- triclinic ordered Al0.5Ga1.5Se3 [P1], on the lattice of AlGa3S6: r2SCAN lowest ω_opt(Γ) (< 0 if imaginary) 54.07 cm-1
- monoclinic Cd4Hg2Se2TeS3 [C2], at 4 GPa: HSE06 lowest ω_opt(Γ) (< 0 if imaginary) 14.50 cm-1
- tetragonal AgMg2AlSe4 [I-42m]: r2SCAN lowest ω_opt(Γ) (< 0 if imaginary) 47.54 cm-1, average electronic part of the relative permittivity 5.043, κl,avg (300 K) 2.691 W/(m K), κL (⊥ c, 300 K) 2.648 W/(m K), c-axis κ_lat at 300 K 2.777 W/(m K), κl,avg (300 K, no isotope scattering) 2.726 W/(m K)
- rhombohedral Pb3MgGeTe5 [R3m]: PBEsol lowest ω_opt(Γ) (< 0 if imaginary) 34.25 cm-1